Computed values

* Cu8Ag in I4/mmm: RPBE (remark: −0.34 eV on another face) ΔE_H* − ΔE_OH* from RPBE -0.10 eV
* Zr2Si in I4/mcm: RPBE (remark: +1.36 eV and +1.13 eV on other faces) ΔE_H* − ΔE_OH* from RPBE 0.93 eV
* Na3SnSb3 in Cm: RPBE (remark: +1.24 eV on another face) ΔE_H* − ΔE_OH* from RPBE 0.77 eV
* Dy3Cu6Sn5 in Immm: RPBE (remark: +1.11 eV and +1.37 eV on other faces) ΔE_H* − ΔE_OH* from RPBE 0.95 eV
* Hf5TaGe4 in P4/m, slab: large: RPBE (remark: +1.54 eV on another face) ΔE_H* − ΔE_OH* from RPBE 0.95 eV
* Zr2Al3 in Fdd2: RPBE ΔE_H* − ΔE_OH* from RPBE 1.07 eV
* Li3Cu13 in Amm2: RPBE (remark: +0.76 eV on another face) ΔE_H* − ΔE_OH* from RPBE 0.15 eV
* Rh3CuZn4 in I4/mmm: RPBE (remark: −0.67 eV on another face) ΔE_H* − ΔE_OH* from RPBE -0.46 eV
* Ca2In in Pnma: RPBE ΔE_H* − ΔE_OH* from RPBE 1.63 eV